Computed values

YAuTe₂ [#46] by r2SCAN and r2SCAN+rVV10 => highest polar LO phonon frequency 185 cm-1